First-principles data

We ran B2GP-PLYP-D3(BJ)//ωB97X-D3(BJ) on the gas-phase dissociative electron attachment e⁻ + WF2Cl → WFCl + F⁻ (remark: not checked against measurements; a ground state's spin is unsure) and found that its thermodynamic energy threshold E_thr at 0 K is 2.11 eV.
We ran CCSD(T)//ωB97X-D3(BJ) on the gas-phase ion-pair formation e⁻ + In(vinyl) → In⁺ + C2H3⁻ + e⁻ (remark: not checked against measurements) and found that its thermodynamic energy threshold E_thr at 0 K is 7.67 eV.
When the gas-phase dissociative electron attachment e⁻ + PdCp(NH2) → PdCp⁻ (rearranged) + NH2 is calculated with PBE0-D3(BJ)//ωB97X-D3(BJ) (remark: not checked against measurements), the thermodynamic energy threshold E_thr at 0 K is 0.94 eV.
We ran CCSD(T)//ωB97X-D3(BJ) on the gas-phase dissociative ionization e⁻ + ZrCl(OMe) → Zr(OMe) + Cl⁺ + 2 e⁻ (remark: not checked against measurements; a ground state's spin is unsure) and found that its thermodynamic energy threshold E_thr at 0 K is 17.89 eV.
When the reaction ScCl2I(g) + e⁻ → ScClI⁺(g) + Cl(g) + 2e⁻ is calculated with B2GP-PLYP-D3(BJ)//ωB97X-D3(BJ) (remark: not checked against measurements), the thermodynamic energy threshold E_thr at 0 K is 12.17 eV.
When the gas-phase dissociative ionization e⁻ + InMe2(OCH2CF3) → InMe2 + OCH2CF3⁺ (rearranged) + 2 e⁻ is calculated with ωB97M-V//ωB97X-D3(BJ) (remark: not checked against measurements), the thermodynamic energy threshold E_thr at 0 K is 11.51 eV.
We ran r2SCAN-D4//ωB97X-D3(BJ) on the gas-phase dissociative ionization e⁻ + MoOCl(NMe2) → MoO(NMe2)⁺ + Cl + 2 e⁻ (remark: not checked against measurements; a ground state's spin is unsure) and found that its thermodynamic energy threshold E_thr at 0 K is 11.73 eV.
When the electron-induced heterolytic dissociation CHF2OCH3 → CHF2O⁻ + CH3⁺ in the gas phase (parent molecule: difluoromethyl methyl ether) is calculated with r2SCAN-D4//ωB97X-D3(BJ) (remark: not checked against measurements), the thermodynamic energy threshold E_thr at 0 K is 10.07 eV.
When the gas-phase dissociative electron attachment e⁻ + GaMe3(NMe3) → GaMe3⁻ + NMe3 is calculated with ωB97M-V//ωB97X-D3(BJ) (remark: not checked against measurements), the thermodynamic energy threshold E_thr at 0 K is 1.08 eV.
When O⁺ fragment ion production via e⁻ + Si(O)H(OH) → SiH(OH) + O⁺ + 2e⁻ in the gas phase is calculated with B2GP-PLYP-D3(BJ)//ωB97X-D3(BJ) (remark: not checked against measurements), the thermodynamic energy threshold E_thr at 0 K is 19.96 eV.
When the EI fragmentation SnF(OH) + e⁻ → [OH]⁺ + SnF + 2e⁻ (gas phase) is calculated with ωB97M-V//ωB97X-D3(BJ) (remark: not checked against measurements), the thermodynamic energy threshold E_thr at 0 K is 17.08 eV.
When the electron-induced dipolar dissociation of gaseous Mo(PF3)3 into Mo(PF3)2⁺ and PF3⁻ is calculated with B2GP-PLYP-D3(BJ)//ωB97X-D3(BJ) (remark: not checked against measurements; a ground state's spin is unsure), the thermodynamic energy threshold E_thr at 0 K is 10.22 eV.
We ran ωB97M-V//ωB97X-D3(BJ) on the gas-phase ion-pair formation e⁻ + CoCp(CO)2 → CoCp(CO)⁻ + CO⁺ + e⁻ (remark: not checked against measurements; the double hybrid and the other functionals disagree; spin-contaminated) and found that its thermodynamic energy threshold E_thr at 0 K is 14.49 eV.
When the EI fragmentation AlCl(PH3) + e⁻ → [PH3]⁺ + AlCl + 2e⁻ (gas phase) is calculated with PBE0-D3(BJ)//ωB97X-D3(BJ) (remark: not checked against measurements), the thermodynamic energy threshold E_thr at 0 K is 9.89 eV.
We ran B2GP-PLYP-D3(BJ)//ωB97X-D3(BJ) on the gas-phase ion-pair formation e⁻ + Hf(CF3)(OMe)3 → Hf(OMe)3⁺ + CF3⁻ + e⁻ (remark: not checked against measurements) and found that its thermodynamic energy threshold E_thr at 0 K is 7.76 eV.
We ran CCSD(T)//ωB97X-D3(BJ) on the gas-phase dissociative ionization e⁻ + PtBr(CO) → Pt(CO) + Br⁺ + 2 e⁻ (remark: not checked against measurements) and found that its thermodynamic energy threshold E_thr at 0 K is 14.15 eV.
When the gas-phase ion-pair formation e⁻ + GaMe2(StBu) → GaMe(StBu)⁺ + CH3⁻ + e⁻ is calculated with r2SCAN-D4//ωB97X-D3(BJ) (remark: not checked against measurements), the thermodynamic energy threshold E_thr at 0 K is 9.14 eV.
When the gas-phase ion-pair formation e⁻ + SeMeBr → SeMe⁺ + Br⁻ + e⁻ is calculated with r2SCAN-D4//ωB97X-D3(BJ) (remark: not checked against measurements), the thermodynamic energy threshold E_thr at 0 K is 7.71 eV.
When the gas-phase dissociative electron attachment e⁻ + PMe2(NCO) → PMe2 + NCO⁻ is calculated with CCSD(T)//ωB97X-D3(BJ) (remark: not checked against measurements), the thermodynamic energy threshold E_thr at 0 K is 0.31 eV.
We ran CCSD(T)//ωB97X-D3(BJ) on the gas-phase dissociative electron attachment e⁻ + BCl2(OiPr) → BCl2 + OiPr⁻ (remark: not checked against measurements) and found that its thermodynamic energy threshold E_thr at 0 K is 4.14 eV.
We ran PBE0-D3(BJ)//ωB97X-D3(BJ) on the gas-phase dissociative ionization e⁻ + GaMe(OiPr) → Ga(OiPr)⁺ + CH3 + 2 e⁻ (remark: not checked against measurements) and found that its thermodynamic energy threshold E_thr at 0 K is 9.58 eV.
We ran CCSD(T)//ωB97X-D3(BJ) on the gas-phase ion-pair formation e⁻ + S(OH)2 → S(OH)⁺ + OH⁻ + e⁻ (remark: not checked against measurements) and found that its thermodynamic energy threshold E_thr at 0 K is 10.78 eV.
We ran ωB97M-V//ωB97X-D3(BJ) on the gas-phase ion-pair formation e⁻ + HfCl3(OMe) → HfCl3⁻ + OCH3⁺ (rearranged) + e⁻ (remark: not checked against measurements) and found that its thermodynamic energy threshold E_thr at 0 K is 11.18 eV.
When the gas-phase dissociative ionization e⁻ + Co(CO)(NO)(PF3) → Co(CO)(NO)⁺ + PF3 + 2 e⁻ is calculated with B2GP-PLYP-D3(BJ)//ωB97X-D3(BJ) (remark: not checked against measurements), the thermodynamic energy threshold E_thr at 0 K is 8.51 eV.